Crystal & Space group & Case & Functional & Result \\
\hline
Pb4HfZrSn2O12 & Amm2 & ε_biax = -1% in the (100) plane & DFT-PBEsol & distance from O to its farthest first-shell neighbor 2.170 Å; lattice strain Δd/d_0 of the (100) planes 0.644 % \\
orthorhombic SrZrO3 & Pnma & ε_biax = +0.75% in the (001) plane & DFT-PBEsol & distance from O to its farthest first-shell neighbor 2.104 Å; lattice strain Δd/d_0 of the (001) planes -0.620 % \\